First-principles data

tetragonal Zr3Si (I4/mmm, #139) by DFT (r2SCAN) => ρλ along the worst axis 16.3 ×10⁻¹⁶ Ω m²
monoclinic AgZnF5 (C2/c, #15) by DFT (r2SCAN) => electron mass parallel to the b-axis 1.5 m0, effective mass of electrons at an angle of 14° to the normal of the ab plane 2.7 m0, conduction-band effective mass at 14° from the a axis 5.0 m0
rhombohedral Y8BSe3S4 (R-3m, #166) by DFT (r2SCAN) => plasma energy ħω_p 3.01 eV, Fermi-surface rms average of v_F 5.33 ×10⁵ m/s, ρ·λ 30.9 ×10⁻¹⁶ Ω m², min. plasma freq. 2.91 eV, highest plasma frequency ω_p in any direction 3.21 eV, resistivity scaling figure of merit ρλ for the best axis 27.8 ×10⁻¹⁶ Ω m²
orthorhombic Zr4BN2 (Cmcm, #63) by DFT (r2SCAN) => 4d-projected electron count per Zr site in the occupied bands 2.7, E_F-referenced center of mass of the occupied Zr 4d partial DOS -2.61 eV, 2p-projected electron count per B site in the occupied bands 2.6, E_F-referenced center of mass of the occupied B 2p partial DOS -2.14 eV, 2p-projected electron count per N site in the occupied bands 4.1, E_F-referenced center of mass of the occupied N 2p partial DOS -4.85 eV